First-principles data

Q: What does HSEsol give for carbon substituting for nitrogen (C_N) in rhombohedral Y2NO (space group R-3m) (1 of 7 replaced)?
A: The DOS within ~0.4 eV of E_F is 0.207 states/eV per atom.

Q: What does r²SCAN+D4+SOC give for the (010) surface of BaZnGa (space group Pnma) (9.7 Å film)?
A: The WF is 2.38 eV.

Q: What does r²SCAN+rVV10 give for Y2PtNi3Si4 (space group P-4m2)?
A: The DOS within ~0.4 eV of E_F is 0.439 states/eV per atom.

Q: What does PET-OMat-S+D3(BJ) (machine-learned potential) give for PtIBrCl (space group C2)?
A: The bulk elastic modulus is 19 GPa.

Task: estimate the LDA result for orthorhombic CdAg2SiS4 (space group Pmn2_1).
Answer: directional harmonic mean hole mass ⟨1/m_h*⟩⁻¹ 0.815 mₑ

Q: What does OFR2 give for TaIrAl (space group P-62m)?
A: The DOS within ~0.2 eV of E_F is 0.384 states/eV per atom.

Task: estimate the HSE06 result for a (1 0 1)-oriented surface of tetragonal CaNi2Cu4 intermetallic (space group I4/mmm) (d_slab = 7.6 Å) (remark: doubtful: it includes the strain energy of another functional's geometry).
Answer: surface energy per unit area 1.46 J/m^2

Task: estimate the HSE06 result for the monoclinic Ga3In2P4As(0 1 0) surface (space group Cm) (d_slab = 4.0 Å).
Answer: mean NN distance 2.348 Å, vertical distance between the film's topmost and bottommost nuclei 2.715 Å and minimum interatomic distance 2.287 Å